DFT results

short-circuited TiN(111)/Hf₀.₅Zr₀.₅O₂(001)/TiN(111) capacitor with a polar Pca2_1 film and Ti-terminated electrodes, 8 cation planes thick, ordered alloy, rock-salt TiN strained to fit the film, abrupt single-domain model, polarization counted from cubic fluorite, with W in place of all the outermost cations and 1 O added for each outermost cation at its top interface, at the bottom electrode by RPBE on r²SCAN+rVV10 geometries (remark: the same calculation in r2SCAN+rVV10 missed its lab check; sensitive to spin; includes any change in the interface's bonding) → change in the electron barrier on polarization switching (pointing away from the electrode minus toward it) 0.64 eV
T-phase (P4mm) BaTiO₃ (001) layer between two grounded Pt (001) contacts, 17 cation planes thick, ending in BaO, fcc Pt strained to fit the film, abrupt single-domain model, with Pb in place of all the outermost cations at its top interface, at the top electrode by PBEsol on r²SCAN+rVV10 geometries (remark: the same calculation in r2SCAN+rVV10 missed its lab check; includes any change in the interface's bonding) → change in the electron barrier on polarization switching (pointing away from the electrode minus toward it) 0.25 eV
a shorted capacitor of polar (Pca21) Hf0.5Zr0.5O2 (001) between O-ended RuO2(100) electrodes, 8 cation planes thick, ordered alloy, rutile RuO2 strained to fit the film, abrupt single-domain model, polarization counted from cubic fluorite, with 1/2 O added for each outermost cation at its top interface, at the top electrode by RPBE on r²SCAN+rVV10 geometries (remark: the same calculation in r2SCAN+rVV10 missed its lab check; sensitive to spin; includes any change in the interface's bonding) → change in the electron barrier on polarization switching (pointing away from the electrode minus toward it) 0.01 eV
shorted metal-ferroelectric-metal structure of Pca2_1 Hf₀.₅Zr₀.₅O₂(001) with W(110) as top and bottom electrodes, 8 cation planes thick, ordered alloy, bcc W strained to fit the film, abrupt single-domain model, polarization counted from cubic fluorite, with 1 O removed for each outermost cation at its top interface, at the top electrode by PBEsol with a finer k-mesh on r²SCAN+rVV10 geometries (remark: the same calculation in r2SCAN+rVV10 missed its lab check; includes any change in the interface's bonding) → change in the electron barrier on polarization switching (pointing away from the electrode minus toward it) 0.79 eV